Calculations on the (100) surface of Sc5Al3 (space group I4/mmm, No. 139) (10.9 Å thick film) with rMS-RPBEl yield a N(E) within ~0.2 eV of E_F of 1.109 states/eV per atom.

Calculations on NbWV2S8 (space group Pmm2, No. 25) with OFR2 yield a N(E) within ~0.4 eV of E_F of 0.370 states/eV per atom, a spin polarization around the Fermi energy of -26.81 % and a largest atomic spin magnetic moment of 1.155 μB.